Calculated properties

| Formula | Space group | Functional | Remark | net spin moment [μB per atom] |
|---|---|---|---|---|
| Na₅ReO₆ | #12 | r2SCAN | - | 0.00 |
| Pb₁₅TiO₁₇ | #107 | r2SCAN | - | 0.00 |
| Mg3Ni2Zn | Fd-3m | r2SCAN | - | 0.00 |
| MgPb₂ | #194 | rev-vdW-DF2 | - | 0.00 |
| half-Heusler LiZnAs | - | r2SCAN+rVV10 | - | 0.00 |
| TlCu₂Te₂ | #139 | r2SCAN+rVV10 | - | 0.00 |
| Sc₅Ru₃ | #193 | PBEsol | - | 0.00 |
| TiSn₄O₁₀ | #136 | HSE06 | - | 0.00 |
| LaCoSiN | P4/nmm | r2SCAN | - | 0.04 |
| Ga₄TeSe₃ | #186 | r2SCAN+D4 | - | 0.00 |
| CaCuV₂O₇ | #14 | r2SCAN+U | - | 0.00 |
| CdAsP | Pna21 | r2SCAN | - | 0.00 |
| SrNi₂F₆ | #162 | r2SCAN+U | the magnetic order is undecided | 0.44 |
| Sn3GeO8 | P3221 | HSE06 | - | 0.00 |
| Zr₄NbTe₄ | #87 | r2SCAN | - | 0.00 |
| BaSb₂O₆ | #63 | r2SCAN | - | 0.00 |